Calculations on FeBiBr (#31) (at the lattice parameters of FeBiI) with r2SCAN yield a net magnetic moment μ of 0.73 μB/atom. Calculations on PdAg₇ (#25) with PBE yield a volume of 17.6 Å³/atom.